Computed values

## BiGaO₃ (Pc, monoclinic)
r²SCAN results
largest squared coupling factor of the longitudinal thickness mode: 25.4 %
d33,max: 47.4 pC/N
maximum longitudinal piezoelectric constant e33: 3.60 C/m2
highest e31,f of a substrate-clamped film: 3.14 C/m2
highest longitudinal piezoelectric g constant: 126.2 mV m/N
maximum energy harvesting figure of merit e31,f²/ε: 27.7 GPa

## BaNdO(BO₃) (P6̄2m, hexagonal)
r²SCAN results
largest squared coupling factor of the longitudinal thickness mode: 2.4 %
d33,max: 7.9 pC/N
maximum longitudinal piezoelectric constant e33: 0.84 C/m2
highest e31,f of a substrate-clamped film: 1.13 C/m2
highest longitudinal piezoelectric g constant: 41.7 mV m/N
maximum energy harvesting figure of merit e31,f²/ε: 7.1 GPa

## ordered Na₀.₅Li₀.₅Br (Pmc2₁, orthorhombic)
r²SCAN results
largest squared coupling factor of the longitudinal thickness mode: 15.2 %
maximum longitudinal piezoelectric constant e33: 0.38 C/m2

## Ba₄OI₆ (P6₃mc, hexagonal)
r²SCAN+rVV10 results
largest squared coupling factor of the longitudinal thickness mode: 0.9 %
d33,max: 7.0 pC/N
maximum longitudinal piezoelectric constant e33: 0.16 C/m2
highest e31,f of a substrate-clamped film: 0.12 C/m2
highest longitudinal piezoelectric g constant: 91.2 mV m/N
maximum energy harvesting figure of merit e31,f²/ε: 0.2 GPa

## NaBaP (P6̄2m, hexagonal)
r²SCAN results
largest squared coupling factor of the longitudinal thickness mode: 0.0 %
d33,max: 0.8 pC/N
maximum longitudinal piezoelectric constant e33: 0.03 C/m2
highest e31,f of a substrate-clamped film: 0.04 C/m2
highest longitudinal piezoelectric g constant: 5.0 mV m/N
maximum energy harvesting figure of merit e31,f²/ε: 0.0 GPa

## potassium calcium carbonate fluoride (KCa(CO₃)F) (P6̄m2, hexagonal)
r²SCAN results
largest squared coupling factor of the longitudinal thickness mode: 0.8 %
d33,max: 3.7 pC/N
maximum longitudinal piezoelectric constant e33: 0.27 C/m2
highest longitudinal piezoelectric g constant: 46.1 mV m/N
hydrostatic charge constant (dh): 0.0 pC/N
maximum shear-mode piezoelectric charge coefficient: 7.4 pC/N

## Li2BeH4 (I-4)
r²SCAN results
largest squared coupling factor of the longitudinal thickness mode: 6.2 %
d33,max: 12.2 pC/N
maximum longitudinal piezoelectric constant e33: 0.39 C/m2
highest e31,f of a substrate-clamped film: 0.47 C/m2
highest longitudinal piezoelectric g constant: 208.7 mV m/N
maximum energy harvesting figure of merit e31,f²/ε: 4.4 GPa

## CaMgOsH₆ (F4̄3m, cubic)
r²SCAN results
largest squared coupling factor of the longitudinal thickness mode: 8.4 %
d33,max: 16.2 pC/N
maximum longitudinal piezoelectric constant e33: 1.26 C/m2
highest e31,f of a substrate-clamped film: 1.31 C/m2
highest longitudinal piezoelectric g constant: 95.5 mV m/N
maximum energy harvesting figure of merit e31,f²/ε: 11.1 GPa

## ordered Ba₀.₅Ca₀.₅F₂ (Cmc2₁, orthorhombic)
r²SCAN results
largest squared coupling factor of the longitudinal thickness mode: 4.5 %
d33,max: 20.8 pC/N
maximum longitudinal piezoelectric constant e33: 0.42 C/m2
highest e31,f of a substrate-clamped film: 0.48 C/m2
highest longitudinal piezoelectric g constant: 233.9 mV m/N
maximum energy harvesting figure of merit e31,f²/ε: 2.7 GPa

## NaOH·H₂O (Cc, monoclinic)
r²SCAN results
largest squared coupling factor of the longitudinal thickness mode: 18.0 %
d33,max: 52.3 pC/N
maximum longitudinal piezoelectric constant e33: 0.75 C/m2
highest e31,f of a substrate-clamped film: 1.08 C/m2
highest longitudinal piezoelectric g constant: 508.2 mV m/N
maximum energy harvesting figure of merit e31,f²/ε: 20.2 GPa

## CsPbF3 (R3c)
r²SCAN results
largest squared coupling factor of the longitudinal thickness mode: 12.6 %
maximum longitudinal piezoelectric constant e33: 0.89 C/m2
highest e31,f of a substrate-clamped film: 1.06 C/m2
maximum energy harvesting figure of merit e31,f²/ε: 7.8 GPa
hydrostatic charge constant (dh): 9.3 pC/N
minimum principal piezoelectric strain coefficient for a field along the polar axis: -9.4 pC/N

## zinc oxide (ZnO)
r²SCAN results
largest squared coupling factor of the longitudinal thickness mode: 8.0 %
d33,max: 11.9 pC/N
maximum longitudinal piezoelectric constant e33: 1.29 C/m2
highest e31,f of a substrate-clamped film: 1.31 C/m2
highest longitudinal piezoelectric g constant: 109.8 mV m/N
maximum energy harvesting figure of merit e31,f²/ε: 18.5 GPa

## TiGeO₄ (I4₁md, tetragonal)
r²SCAN results
largest squared coupling factor of the longitudinal thickness mode: 0.2 %
d33,max: 4.0 pC/N
maximum longitudinal piezoelectric constant e33: 1.08 C/m2
highest e31,f of a substrate-clamped film: 1.63 C/m2
highest longitudinal piezoelectric g constant: 3.7 mV m/N
maximum energy harvesting figure of merit e31,f²/ε: 2.1 GPa

## rhombohedral lead zirconate (R3m, rhombohedral)
r²SCAN results
largest squared coupling factor of the longitudinal thickness mode: 16.8 %
d33,max: 33.5 pC/N
maximum longitudinal piezoelectric constant e33: 3.68 C/m2
highest longitudinal piezoelectric g constant: 68.0 mV m/N
hydrostatic charge constant (dh): 10.4 pC/N
maximum shear-mode piezoelectric charge coefficient: 73.1 pC/N

## rhombohedral potassium iodate
r²SCAN results
largest squared coupling factor of the longitudinal thickness mode: 52.9 %
d33,max: 63.4 pC/N
maximum longitudinal piezoelectric constant e33: 1.51 C/m2
highest e31,f of a substrate-clamped film: 0.40 C/m2
highest longitudinal piezoelectric g constant: 419.0 mV m/N
maximum energy harvesting figure of merit e31,f²/ε: 1.1 GPa

## K2NbO3(OH) (Cm)
r²SCAN results
largest squared coupling factor of the longitudinal thickness mode: 51.6 %
maximum longitudinal piezoelectric constant e33: 7.28 C/m2
highest piezoelectric coupling k² for thickness-shear vibration: 98.1 %

## rubidium germanium bromide (RbGeBr₃) (Pna2₁, orthorhombic)
r²SCAN+rVV10 results
largest squared coupling factor of the longitudinal thickness mode: 4.8 %
d33,max: 12.9 pC/N
maximum longitudinal piezoelectric constant e33: 0.36 C/m2
highest e31,f of a substrate-clamped film: 0.08 C/m2
highest longitudinal piezoelectric g constant: 151.9 mV m/N
maximum energy harvesting figure of merit e31,f²/ε: 0.1 GPa

## ordered Hf₀.₅Zr₀.₅O₂ (P2₁2₁2, orthorhombic)
r²SCAN results
largest squared coupling factor of the longitudinal thickness mode: 0.1 %
d33,max: 1.5 pC/N
maximum longitudinal piezoelectric constant e33: 0.21 C/m2
highest e31,f of a substrate-clamped film: 0.23 C/m2
highest longitudinal piezoelectric g constant: 6.9 mV m/N
maximum energy harvesting figure of merit e31,f²/ε: 0.2 GPa

## Zn₂(NH₂)F₃ (C2, monoclinic)
r²SCAN+rVV10 results
largest squared coupling factor of the longitudinal thickness mode: 15.4 %
d33,max: 14.6 pC/N
maximum longitudinal piezoelectric constant e33: 1.06 C/m2
highest e31,f of a substrate-clamped film: 1.24 C/m2
highest longitudinal piezoelectric g constant: 172.6 mV m/N
maximum energy harvesting figure of merit e31,f²/ε: 14.8 GPa

## langasite-type Ba₃Ga₂Ge₄O₁₄
r²SCAN results
largest squared coupling factor of the longitudinal thickness mode: 0.9 %
d33,max: 4.1 pC/N
maximum longitudinal piezoelectric constant e33: 0.38 C/m2
highest e31,f of a substrate-clamped film: 0.55 C/m2
highest longitudinal piezoelectric g constant: 43.4 mV m/N
maximum energy harvesting figure of merit e31,f²/ε: 3.3 GPa

## Na₄Ga₃Ge₃O₁₂Cl sodalite
r²SCAN results
largest squared coupling factor of the longitudinal thickness mode: 1.0 %
d33,max: 3.9 pC/N
maximum longitudinal piezoelectric constant e33: 0.21 C/m2
highest e31,f of a substrate-clamped film: 0.19 C/m2
highest longitudinal piezoelectric g constant: 78.4 mV m/N
maximum energy harvesting figure of merit e31,f²/ε: 0.8 GPa

## lithium molybdate (Li₂MoO₄) (Pmn2₁, orthorhombic)
r²SCAN+rVV10 results
largest squared coupling factor of the longitudinal thickness mode: 12.1 %
d33,max: 17.6 pC/N
maximum longitudinal piezoelectric constant e33: 0.54 C/m2
highest e31,f of a substrate-clamped film: 0.44 C/m2
highest longitudinal piezoelectric g constant: 303.8 mV m/N
maximum energy harvesting figure of merit e31,f²/ε: 3.6 GPa

## K₃TbF₆ (R3, rhombohedral)
r²SCAN results
largest squared coupling factor of the longitudinal thickness mode: 3.3 %
d33,max: 12.6 pC/N
maximum longitudinal piezoelectric constant e33: 0.25 C/m2
highest e31,f of a substrate-clamped film: 0.19 C/m2
highest longitudinal piezoelectric g constant: 211.2 mV m/N
maximum energy harvesting figure of merit e31,f²/ε: 0.6 GPa

## ZrSnO₄ (Pnc2, orthorhombic)
r²SCAN results
largest squared coupling factor of the longitudinal thickness mode: 2.8 %
d33,max: 11.2 pC/N
maximum longitudinal piezoelectric constant e33: 0.95 C/m2
highest e31,f of a substrate-clamped film: 1.27 C/m2
highest longitudinal piezoelectric g constant: 68.3 mV m/N
maximum energy harvesting figure of merit e31,f²/ε: 9.7 GPa

## BaGa2O3S (Imm2)
r²SCAN results
largest squared coupling factor of the longitudinal thickness mode: 0.7 %
d33,max: 3.3 pC/N
maximum longitudinal piezoelectric constant e33: 0.25 C/m2
highest e31,f of a substrate-clamped film: 0.41 C/m2
highest longitudinal piezoelectric g constant: 45.6 mV m/N
maximum energy harvesting figure of merit e31,f²/ε: 2.3 GPa

## Li2CaTiO4 (I-42m)
r²SCAN results
largest squared coupling factor of the longitudinal thickness mode: 9.5 %
d33,max: 27.8 pC/N
maximum longitudinal piezoelectric constant e33: 1.10 C/m2
highest e31,f of a substrate-clamped film: 2.53 C/m2
highest longitudinal piezoelectric g constant: 188.6 mV m/N
maximum energy harvesting figure of merit e31,f²/ε: 51.9 GPa

## Ca₂SbO₃(OH)₃ (Pmn2₁, orthorhombic)
r²SCAN results
largest squared coupling factor of the longitudinal thickness mode: 10.6 %
d33,max: 7.7 pC/N
maximum longitudinal piezoelectric constant e33: 1.31 C/m2
highest e31,f of a substrate-clamped film: 0.31 C/m2
highest longitudinal piezoelectric g constant: 77.3 mV m/N
maximum energy harvesting figure of merit e31,f²/ε: 1.1 GPa

## Zr₃GeO₈ (I4̄2m, tetragonal)
r²SCAN results
largest squared coupling factor of the longitudinal thickness mode: 6.1 %
d33,max: 31.8 pC/N
maximum longitudinal piezoelectric constant e33: 1.96 C/m2
highest e31,f of a substrate-clamped film: 3.99 C/m2
highest longitudinal piezoelectric g constant: 104.6 mV m/N
maximum energy harvesting figure of merit e31,f²/ε: 56.8 GPa

## sodium chloride (NaCl) (F4̄3m, cubic)
r²SCAN+rVV10 results
largest squared coupling factor of the longitudinal thickness mode: 12.9 %
d33,max: 34.6 pC/N
maximum longitudinal piezoelectric constant e33: 0.34 C/m2
highest longitudinal piezoelectric g constant: 719.8 mV m/N
hydrostatic charge constant (dh): 0.0 pC/N
maximum shear-mode piezoelectric charge coefficient: 60.0 pC/N

## MgS (P63mc)
r²SCAN results
largest squared coupling factor of the longitudinal thickness mode: 3.8 %
d33,max: 8.1 pC/N
maximum longitudinal piezoelectric constant e33: 0.47 C/m2
highest e31,f of a substrate-clamped film: 0.41 C/m2
highest longitudinal piezoelectric g constant: 129.0 mV m/N
maximum energy harvesting figure of merit e31,f²/ε: 2.8 GPa

## rhombohedral CsGeBr3 (R3m)
r²SCAN+rVV10 results
largest squared coupling factor of the longitudinal thickness mode: 17.3 %
d33,max: 29.9 pC/N
maximum longitudinal piezoelectric constant e33: 0.73 C/m2
highest e31,f of a substrate-clamped film: 0.10 C/m2
highest longitudinal piezoelectric g constant: 223.6 mV m/N
maximum energy harvesting figure of merit e31,f²/ε: 0.1 GPa

## SrCaICl₃ (P2₁, monoclinic)
r²SCAN+rVV10 results
largest squared coupling factor of the longitudinal thickness mode: 26.6 %
d33,max: 36.8 pC/N
maximum longitudinal piezoelectric constant e33: 1.20 C/m2
highest e31,f of a substrate-clamped film: 0.48 C/m2
highest longitudinal piezoelectric g constant: 228.6 mV m/N
maximum energy harvesting figure of merit e31,f²/ε: 2.4 GPa